DFT results

When a (0001) slab of Y3Mg2TiS8 (space group R-3m, #166) (top layer half a plane of Ti, then Mg) is calculated with r2SCAN meta-GGA, the electron work function is 4.31 eV.
We ran r2SCAN meta-GGA on a (001) slab of ErMn2Si2 (space group I4/mmm, #139) (top layer Er, then Si) and found that its electron work function is 3.08 eV.
When a (100) slab of A15 V3Sb (top layer half a plane of V, then V2Sb) is calculated with r2SCAN meta-GGA, the electron work function is 3.86 eV.
When a (0001) slab of VCo2Ni (space group R-3m, #166) (top layer 3 Co, then V) is calculated with r2SCAN meta-GGA, the electron work function is 4.88 eV.
We ran r2SCAN meta-GGA on a (001) slab of YTi4N6 (space group Cmcm, #63) (top layer YN, then N) and found that its electron work function is 1.99 eV.
We ran r2SCAN meta-GGA on a (10-11) slab of BaScPd2Ga2 (space group P-3m1, #164) (top layer half a plane of Sc, then Pd) and found that its electron work function is 3.04 eV.
When a (110) slab of L21 Ni2NbAl (top layer Ni2NbAl, then Ni2NbAl) is calculated with r2SCAN meta-GGA, the electron work function is 4.33 eV.
When the (100) surface of Nd3S4 (space group I-43d) (ending in half a plane of S over Nd) is calculated with r2SCAN meta-GGA, the electron work function is 2.87 eV.
We ran r2SCAN meta-GGA on the (001) surface of Ca4ZnGa3 (space group Pmm2) (ending in Ca over Ga, Ga, Ca, Ca and Ga) and found that its electron work function is 2.75 eV.
When a (110) slab of Hf3Si2 (space group P4/mbm, #127) (top layer half a plane of Si, then Hf) is calculated with r2SCAN meta-GGA, the electron work function is 4.17 eV.
We ran r2SCAN meta-GGA on a (010) slab of NiPd4Al (space group Cmmm, #65) (top layer 2 Pd, then NiAl) and found that its electron work function is 4.75 eV.
We ran r2SCAN meta-GGA on the (001) surface of SrMg2InGe (space group I4mm) (ending in In over 2 Mg) and found that its electron work function is 4.40 eV.